DFT results

At the DFT-r2SCAN level, Ga replacing Ge (next to 3 Se) in a sheet of Ge3SSeTe (1 in every 12 substituted) (remark: doubtful) shows a WF of 5.77 eV. At the DFT-PBEsol level, a (110)-oriented slab of FePt (approx. thickness 8 Å, Ni instead of the outermost Fe) shows a WF of 5.16 eV. According to vdW-DF-cx, a two-dimensional crystal of tetragonal Bi2Pd (1-layer-thick film) has a WF of 3.62 eV. According to DFT-PBE, B1 ZrN(001) surface (18.2 Å thin film) has a WF of 2.29 eV. Measurements on ZrN (Fm-3m) find a work function of 3.9 eV. At the DFT-r2SCAN level, a sheet of GeSb2Se4 [R3m] (2 layers) (remark: doubtful) shows a WF of 5.79 eV. At the DFT-PBE level, the (110) surface of MoSi2-type Hf2Cu [I4/mmm] (8.8 Å film) shows a WF of 4.05 eV. According to DFT-PBE, β-Sn(110) surface [I41/amd] (4.2 Å thin film) has a WF of 4.37 eV. As measured, Sn (I41/amd) has a work function of 4.4 eV (W0 in W = W0 + alpha T, extrapolated to 0 K, thermionic emission). At the r2SCAN+rVV10 level, a sheet of WMoTe4 shows a WF of 4.63 eV. According to DFT-PBEsol, a (10-10)-oriented slab of AuCdSn2 (around 12 Å in thickness, indices relative to the ordered structure's axes, outermost Sn exchanged for Ge) has a WF of 4.34 eV. At the DFT (LDA) level, the (001) surface of CuS [Cmcm] (5.3 Å film) shows a WF of 5.76 eV. At the DFT (LDA) level, a two-dimensional crystal of ordered TaS0.5Se1.5 [R3m] (2 monolayers) shows a WF of 5.81 eV. At the DFT-PBEsol level, NiCuAl(11-20) surface [P3m1] (8.0 Å thin film) shows a WF of 4.41 eV. At the DFT-PBE level, NiAgCu2(010) surface [P21/m] (4.0 Å thin film) shows a WF of 4.10 eV. At the DFT-PBE level, the (11-20) surface of HfWC [P3m1] (7.7 Å film) shows a WF of 3.50 eV. According to DFT-r2SCAN, C49-TiSi2(001) surface (7.1 Å thin film) has a WF of 4.49 eV. As measured, TiSi2 (Fddd) has a work function of 3.95 eV. According to vdW-DF-cx, Mn3Ir(0001) surface [P63/mmc] (4.0 Å thin film) (remark: doubtful) has a WF of 5.22 eV. At the DFT-r2SCAN level, PdNiSi2(100) surface [Pmn21] (10.2 Å thin film) shows a WF of 4.72 eV. According to DFT-PBE, hcp Pd(0001) surface [P63/mmc] (4.6 Å thin film) has a WF of 5.23 eV. Experiment gives Pd (fcc (A1), Fm-3m) a work function of 4.99 eV. At the revTPSS level, Cd replacing In in a sheet of ordered In0.5Ga0.5Se0.5Te0.5 (25% Cd substitution) (remark: doubtful) shows a WF of 5.26 eV. According to DFT-PBE, a (11-20)-oriented slab of Li (approx. thickness 8 Å, Y instead of the outermost Li) has a WF of 3.10 eV. At the DFT-PBE level, ordered W0.75Mo0.25Si2(010) surface [Cmmm] (7.9 Å thin film) shows a WF of 4.46 eV. According to PBEsol+D3, a sheet of TlGaSeTe [R3m] (3 layers) (remark: doubtful) has a WF of 3.93 eV. According to RPBE, the (001) surface of NiSi [Pmmn] (9.4 Å film) has a WF of 4.53 eV. In the lab, NiSi (Pnma) shows a work function of 4.7 eV. According to DFT-PBEsol, the (110) surface of GdN [Fm-3m] (8.7 Å film) has a WF of 2.43 eV.